Crystal, Symmetry, Case, Theory, Result, observed
Al8P6Te3, P3m1, (11-20) surface, r²SCAN, ionization potential 5.0 eV, -
Li3Ga2N3, R-3m, (0001) surface, r²SCAN, ionization potential 3.2 eV, -
HgIn4Te7, C2, -, r²SCAN+rVV10, volume 36 Å³ per atom, -
LaYCoAlO6, No. 7, -, TASK, calculated E_gap 1.8 eV, -
hexagonal gallium(II) sulfide, -, start: r²SCAN, GW (G₀W₀@r²SCAN), calculated E_gap 2.7 eV, band gap = 2.5 eV
InTaO3, No. 227, (311) surface, r²SCAN, γ_surf 0.9 J/m2, -
Rb2CoAs2O7, No. 113, -, r²SCAN+U, calculated density 3.89 g/cm3; E_hull (compound itself excluded from the hull) -4 meV/atom, -
Cs2Li5Bi2, No. 164, -, r²SCAN+rVV10, formation enthalpy -0.5 eV atom⁻¹, -